Simulation summary

At the PBE level, tetragonal SnZrSr2O6 (I4/m) shows an electron effective mass m* of 0.50 m₀.
According to GFN1-xTB (tight binding), SnSi11 (R3) has an electron effective mass m* of 0.36 m₀.